DFT results

compound	symmetry	system	method	result
GeSbTe3	-	substitutional P impurity at the Sb site (P_Sb) in a sheet, substituted fraction x = 1/8	r²SCAN	density of states within about 0.4 eV of the Fermi level 0.462 states/eV per atom
ScCuGe	No. 157	substitutional Al impurity at the Ge site (Al_Ge) (next to 3 Cu and 6 Sc), substituted fraction x = 1/9	r2SCAN+SOC	density of states within about 0.4 eV of the Fermi level 0.275 states/eV per atom
NbSnS2Se2	P-3m1	V substituting for Sn, 1 in 4	r2SCAN-L	density of states within about 0.4 eV of the Fermi level 0.420 states/eV per atom; largest spin moment on one atom 1.504 μB
Sn8Ge3Si5	Pm	Pb substituting for Sn (site 7 of 8), 1 in 16	r²SCAN	density of states within about 0.4 eV of the Fermi level 0.101 states/eV per atom